aqueous species Ti(C$_{2}$O$_{4}$)(H$_{2}$O)$_{4}$⁺, octahedral, doublet, ligand bound by 2 carboxyl O; ligand, in any protonation state: oxalate by ωB97M-V/SMD//B3LYP-D4 with no outer waters -> lowest Wiberg bond order from Ti to the ligand's carboxyl O 0.49, highest Wiberg bond order from Ti to the ligand's carboxyl O 0.56, lowest Wiberg bond order from Ti to water 0.35, highest Wiberg bond order from Ti to water 0.39